With DD-PBE0 on HSE06 geometries, we obtain for a N_O-Mg_Hf pair in ferroelectric orthorhombic HfO2 (charge +2, spin 1/2, on the O site with 3 Hf at a mean 2.10 Å, about C1 symmetry, nucleus: O with 4 Hf at 2.10 to 2.34 Å, 3.63 Å from the atom with the most spin) (remark: the electron may be partly the host's own) an isotropic ¹⁷O hyperfine coupling a of -2.85 MHz, an axial ¹⁷O hyperfine coupling b (A∥ = a + 2b) of -1.44 MHz, a quadrupole coupling eQVzz/h of ¹⁷O of 0.97 MHz and a net spin on the atom (in its Voronoi cell) of 0.008 electrons.